## GaAs [F-43m], B on Ga's site at the As core of the Lomer edge dislocation, Burgers vector 1/2⟨110⟩, line along ⟨110⟩, glide plane (001), core structure: 5/7 ring, one defect per 16.0 Å of line
HSE06 on r2SCAN geometries results
remark: not checked against measurements; the crystal between the cell's cores is strongly sheared
ground-state charge of the core-segregated defect, Fermi level 47% of the gap above the valence band edge: 0.00 e
lowest-formation-energy charge state in the bulk crystal, E$_F$ − E$_V$ = 47% of E$_g$: 0.00 e

## amorphous InGaZnO_x (In/Ga/Zn molar ratio 3/1/1), O atom (bonded to 2 In and 1 Ga at 1.85 to 2.19 Å), defect-free, quenched sample 5
LAK on r2SCAN geometries results
remark: such values missed their lab check; a learned potential made the glass
C_Q(¹⁷O): 4.77 MHz

## Mo(N(CH$_3$)$_2$)4* → Mo(CH$_3$NCH$_2$)(N(CH$_3$)$_2$)3* + H* over Mo(110) at 5.7 preadsorbed CH$_3$ per nm², 1.75 nm² cell
harmonic transition-state theory on RPBE//rev-vdW-DF2 results
remark: any barrier to entering the layer is left out; may be too fast, as any rise to the separated fragments isn't counted
decadic logarithm of the reactive sticking coefficient at 300 °C in the absence of blocking by the layer: -44.4

## o-HfO$_2$ [Pca2$_1$], aluminum replacing hafnium (Al$_\text{Hf}$), net spin 2 μB at charge +1 and 1 μB at charge 0
HSE06 results
remark: the same atoms are lower as another defect
mass-weighted atomic displacement between the relaxed +1 and 0 charge states: 3.10 amu^½ Å
maximum atomic displacement between charge states +1 and 0: 0.16 Å

## clean w-ZnO(10-10), etch step *OH + *OH → *O + H2O(g) (H2O forming from OH and a neighbouring OH; once the site has reacted with 2 HBr), 1.34 nm² cell
rev-vdW-DF2//r2SCAN+rVV10 results
remark: not checked against measurements; a higher saddle may lie on the way; includes a rearrangement after desorption; the initial surface may have a lower form
overall activation energy (maximum energy rise from any state to any later state, desorption included): 2.02 eV

## amorphous oxide of In and Zn in the atomic ratio 1:1, O atom (bonded to 2 In and 2 Zn; 3.30 Å from the defect) at an O vacancy (charge +2; the missing O was bonded to 4 In; nearest metals In at 2.6 Å, In at 2.7 Å, In at 2.7 Å, In at 2.8 Å and Zn at 3.4 Å)
LAK on r2SCAN geometries results
remark: such values missed their lab check; a learned potential made the glass; includes a lasting rearrangement of the glass
C_Q(¹⁷O): -3.85 MHz

## pseudomorphic Si0.5Ge0.5 on Si(001), Si vacancy (charge 0; 2.1 Å into the Si0.5Ge0.5 from the interface; nearest its centre are Ge at 2.0 Å, Si at 2.1 Å and Ge at 2.1 Å) in a stack
PBEsol on HSE06 geometries results
remark: atoms' shifts narrowly missed their lab check; one small model of the interface
initial-state Si 2p XPS shift produced by the defect at a single atomic site 3.8 Å from its center: -0.06 eV
defect-induced Si 2p XPS binding energy shift in the initial-state approximation, averaged over 4 atoms located 3.9 Å from the center of the defect: -0.09 eV
defect-induced Ge 2p XPS binding energy shift in the initial-state approximation, averaged over 2 atoms located 3.9 Å from the center of the defect: -0.08 eV
initial-state Ge 2p XPS shift produced by the defect at a single atomic site 4.0 Å from its center: -0.09 eV
initial-state Ge 2p XPS shift produced by the defect at a single atomic site 4.5 Å from its center: 0.00 eV

## α-Al$_2$O$_3$ [R-3c], fluorine–carbon complex (F$_\text{O}$–C$_\text{O}$), charge 0, spin 1/2, about C1 symmetry, nucleus: Al with 5 O at 1.88 to 2.06 Å and 1 C at 1.90 Å, 1.9 Å from the atom with the most spin
PBEsol on HSE06 geometries results
remark: the isotropic part lacks core polarization
²⁷Al Fermi contact coupling A$_{iso}$: 8.45 MHz
axial part b of the aluminum-27 hyperfine interaction (A∥ = A$_{iso}$ + 2b): 4.40 MHz